Simulation summary

## NaRh2Au2In7 (#35)
r²SCAN results
shear modulus: 21 GPa
modulus of elasticity in tension: 57 GPa

## BiSb3S6 (#11)
r2SCAN+rVV10 results
shear modulus: 17 GPa
modulus of elasticity in tension: 44 GPa

## Hf13Mo3N16 (#156)
r²SCAN results
shear modulus: 167 GPa
modulus of elasticity in tension: 418 GPa

## B2SO6 (I-42m)
r2SCAN+rVV10 results
shear modulus: 50 GPa
modulus of elasticity in tension: 112 GPa

## copper(I) aluminate (#194)
r²SCAN results
shear modulus: 89 GPa
modulus of elasticity in tension: 230 GPa

## LaNiO3 (#11)
r²SCAN results
shear modulus: 81 GPa
modulus of elasticity in tension: 207 GPa

## Bi2In3O4F7 (#13)
r2SCAN+rVV10 results
shear modulus: 37 GPa
modulus of elasticity in tension: 99 GPa

## Cd3Ga2Te2O12 (#142)
r²SCAN results
shear modulus: 46 GPa
modulus of elasticity in tension: 120 GPa

## TaCo (#63)
r²SCAN results
shear modulus: 90 GPa
modulus of elasticity in tension: 237 GPa

## LuMn26Co27 (#221)
r²SCAN results
shear modulus: 99 GPa
modulus of elasticity in tension: 251 GPa

## CsLa2Y2Te5 (#166)
r2SCAN+rVV10 results
shear modulus: 22 GPa
modulus of elasticity in tension: 57 GPa

## CoRu15Si16 (#225)
r²SCAN results
shear modulus: 106 GPa
modulus of elasticity in tension: 281 GPa

## CdBeTe2 (#122)
r²SCAN results
shear modulus: 24 GPa
modulus of elasticity in tension: 63 GPa

## NbMoTe4 (Pmn21)
r2SCAN+D4 results
shear modulus: 21 GPa
modulus of elasticity in tension: 54 GPa

## NaBiSiO5 (#2)
r²SCAN results
shear modulus: 46 GPa
modulus of elasticity in tension: 117 GPa

## Cu4Ga3AlTe8 (#5)
r2SCAN+rVV10 results
shear modulus: 28 GPa
modulus of elasticity in tension: 72 GPa

## Rb2Sn2O3 (#199)
r2SCAN+rVV10 results
shear modulus: 17 GPa
modulus of elasticity in tension: 43 GPa

## V3Cu4 (#67)
GGA-PBEsol results
shear modulus: 53 GPa
modulus of elasticity in tension: 145 GPa

## Ca4Hf3Ta2N10 (C2/m)
r²SCAN results
shear modulus: 123 GPa
modulus of elasticity in tension: 299 GPa

## PbZn(BO3)2 (#148)
r2SCAN+rVV10 results
shear modulus: 66 GPa
modulus of elasticity in tension: 174 GPa

## La2O3 (C2/m)
r²SCAN results
shear modulus: 18 GPa
modulus of elasticity in tension: 46 GPa

## Ba3Y2Ge3O12 (#230)
r²SCAN results
shear modulus: 52 GPa
modulus of elasticity in tension: 134 GPa

## CaPb2O2Br2 (C2/m)
r2SCAN+rVV10 results
shear modulus: 15 GPa
modulus of elasticity in tension: 39 GPa

## Fe7Cu4Si3 (#65)
r²SCAN results
shear modulus: 69 GPa
modulus of elasticity in tension: 185 GPa